First-principles data

We ran PBE0-D3(BJ)//ωB97X-D3(BJ) on the gas-phase dissociative electron attachment e⁻ + CHClBr → CHBr⁻ + Cl (remark: not checked against measurements) and found that its thermochemical threshold at 0 K is 2.35 eV.
When the loss of I⁻ from RuI(CO) on gas-phase electron attachment to leave neutral Ru(CO) is calculated with PBE0-D3(BJ)//ωB97X-D3(BJ) (remark: not checked against measurements; a ground state's spin is unsure), the thermochemical threshold at 0 K is -0.45 eV.
When a Ga atom (bonded to 5 O; 2.88 Å from the defect) at interstitial H (charge -1; as H on metal; nearest metals Ga at 1.8 Å, In at 2.0 Å, Ga at 2.9 Å, In at 2.9 Å and In at 3.0 Å) in am-InGaZnO<sub>4</sub> is calculated with HSE06 on r2SCAN geometries (remark: such values missed their lab check; a learned potential made the glass; usually not the lowest form at this charge; the sign means little, as η is near 1), the C_Q (e²qQ/h) of ⁷¹Ga is 18.3 MHz.
When the breakup of surface-bound TiHNF into surface-bound TiHF and N fragments on (100)-oriented, N/Ti-terminated TiN is calculated with rev-vdW-DF2, the Ti-N bond length in the transition state (breaking bond) is 2.97 Å, the transition-state imaginary-mode wavenumber with immobile slab atoms, sign dropped is 54 cm-1, the q<sub>ads</sub>(TS), net Bader charge is -0.78 e and the ΔZPE‡ (forward) is -0.04 eV.